Computed values

formula	theory	shortest nearest-neighbor distance across the interface [Å]	interfacial dipole shift [eV]
Fm-3m Ag(111) on F-43m BAs(111)A, fit 3	r²SCAN+rVV10	2.25	0.315